Simulation summary

At the r2SCAN+rVV10 level, the reaction Al(SCH3)3* → Al vacancy + Al(SCH3)3(g) at a top Al atom (originally bonded to 3 F and 3 O) on fluorinated (0001)-oriented alpha-phase Al$_{2}$O$_{3}$, fluorine areal density 10.2×10¹⁴ cm⁻² (in a rebuilt form of the surface, 1.37 nm² cell) (remark: not checked against measurements; a state may be metastable; the surface has many rebuilt forms, and lower ones may exist) shows an E$_{des}$ of the etch product of 5.78 eV. According to ωB97M-V//r2SCAN+rVV10, the reaction HfI4* → Hf vacancy + HfI4(g) at a top Hf atom (originally bonded to 6 F) on amorphous form of HfOF$_{2}$ (1.39 nm² cell) (remark: not checked against measurements; a state may be metastable; one site of one small amorphous model) has an E$_{des}$ of the etch product of 2.29 eV. According to RPBE//r2SCAN+rVV10, the reaction Sc(dmae)3* → Sc vacancy + Sc(dmae)3(g) (dmae = 2-dimethylaminoethoxide) at a top Sc atom (originally bonded to 5 F) on ScF$_{3}$(100) surface at its five-coordinated site (1.62 nm² cell) (remark: not checked against measurements; crowded by its periodic images; includes a rearrangement of the surface; the vacancy's form may be peculiar to r2SCAN+rVV10) has an E$_{des}$ of the etch product of 3.67 eV. According to HSE06-D3(BJ)//r2SCAN+rVV10, the reaction Zr(DME)* + 4 F* → ZrF4(DME)(g) (DME = 1,2-dimethoxyethane) at the added Zr atom (originally bonded to 6 F) on β-ZrF$_{4}$(100) bearing one additional ZrF$_{4}$ unit (1.54 nm² cell) (remark: not checked against measurements) has an E$_{des}$ of the etch product of 2.56 eV. At the RPBE//r2SCAN+rVV10 level, the reaction Sn(tfac)2* + 2 F* → Sn vacancy + SnF2(tfac)2(g) (tfac = trifluoroacetylacetonate) at a top Sn atom (originally bonded to 6 F) on (001)-oriented SnF$_{4}$ surface (1.65 nm² cell) (remark: not checked against measurements) shows an E$_{des}$ of the etch product of 0.50 eV. According to RPBE//r2SCAN+rVV10, the reaction Ni(NMe3)* + 2 Cl* → NiCl2(NMe3)(g) at the added Ni atom (originally bonded to 4 Cl) on (10-14) surface of NiCl$_{2}$ with one extra NiCl$_{2}$ unit (1.44 nm² cell) (remark: not checked against measurements) has an E$_{des}$ of the etch product of 0.34 eV. At the rev-vdW-DF2//r2SCAN+rVV10 level, the reaction In(PEt3)2* + 3 F* → In vacancy + InF3(PEt3)2(g) at a top In atom (originally bonded to 6 F) on (01-12)-oriented InF$_{3}$ surface (1.17 nm² cell) (remark: not checked against measurements; a state may be metastable; crowded by its periodic images) shows an E$_{des}$ of the etch product of 3.43 eV. At the RPBE//r2SCAN+rVV10 level, the reaction Al(DME)* + 3 F* → AlF3(DME)(g) (DME = 1,2-dimethoxyethane) at the added Al atom (originally bonded to 5 F) on α-AlF3(01-12) with one added AlF3 unit (1.92 nm² cell) (remark: not checked against measurements; a state may be metastable) shows an E$_{des}$ of the etch product of 1.76 eV. At the RPBE//r2SCAN+rVV10 level, the reaction Fe(CH3)2* + F* → Fe vacancy + FeF(CH3)2(g) at a top Fe atom (originally bonded to 5 F) on FeF$_{3}$(01-12) surface at its five-coordinated site (1.33 nm² cell) (remark: not checked against measurements; a state may be metastable; its electronic state is in doubt) shows an E$_{des}$ of the etch product of 1.30 eV. At the ωB97M-V//r2SCAN+rVV10 level, the reaction Zr(NH2)3* + F* → Zr vacancy + ZrF(NH2)3(g) at a top Zr atom (originally bonded to 6 F; already out on the surface, 6.4 Å from its lattice site) on fluorinated m-ZrO$_{2}$(-111) with 18.0 F/nm² (in a rebuilt form of the surface, 1.33 nm² cell) (remark: not checked against measurements; includes a rearrangement of the surface; the surface has many rebuilt forms, and lower ones may exist; the surface is metastable, as it has a lower form) shows an E$_{des}$ of the etch product of 4.36 eV. At the HSE06-D3(BJ)//r2SCAN+rVV10 level, the reaction Ga(NMe2)* + 2 F* → Ga vacancy + GaF2(NMe2)(g) at a top Ga atom (originally bonded to 6 F) on hexacoordinate site on the (01-12) face of GaF$_{3}$ (2.01 nm² cell) (remark: not checked against measurements; a state may be metastable) shows an E$_{des}$ of the etch product of 4.05 eV. At the r2SCAN+rVV10 level, the reaction Mn(acnac)2* → Mn vacancy + Mn(acnac)2(g) (acnac = 4-iminopent-2-en-2-olate) at a top Mn atom (originally bonded to 5 Cl) on MnCl2(10-14) (1.58 nm² cell) (remark: not checked against measurements; a structure isn't fully relaxed; another spin state is close in energy) shows an E$_{des}$ of the etch product of 2.36 eV. According to ωB97M-V//r2SCAN+rVV10, the reaction GaCl3(CH3CN)2* + 3 H* (on O) → Ga vacancy holding 3 H + GaCl3(CH3CN)2(g) at a top Ga atom (originally bonded to 3 O) on bare β-Ga2O3(010) (1.37 nm² cell) (remark: not checked against measurements; a state may be metastable; the surface is metastable, as it has a lower form) has an E$_{des}$ of the etch product of 3.48 eV. According to ωB97M-V//r2SCAN+rVV10, the reaction Zr(CF3COO)2* + 2 F* → Zr vacancy + ZrF2(CF3COO)2(g) at a top Zr atom (originally bonded to 6 F) on (100) crystal plane of beta-phase ZrF$_{4}$, as a surface (1.54 nm² cell) (remark: not checked against measurements) has an E$_{des}$ of the etch product of 4.38 eV. At the ωB97M-V//r2SCAN+rVV10 level, the reaction Y(OCH3)* + 2 F* → Y vacancy + YF2(OCH3)(g) at a top Y atom (originally bonded to 3 O and 3 F) on F-terminated bixbyite Y$_{2}$O$_{3}$(111) (3.1 F nm⁻²) (1.94 nm² cell) (remark: not checked against measurements) shows an E$_{des}$ of the etch product of 9.04 eV. According to ωB97M-V//r2SCAN+rVV10, the reaction LaI3* → La vacancy + LaI3(g) at a top La atom (originally bonded to 8 Cl) on (10-10)-oriented LaCl$_{3}$ surface (1.96 nm² cell) (remark: not checked against measurements; a state may be metastable) has an E$_{des}$ of the etch product of 5.53 eV.